compound, space group, case, method, static permittivity
AlGaB2N4, Amm2, uniaxial strain ∥ [100]: +2%, PBEsol, 10.9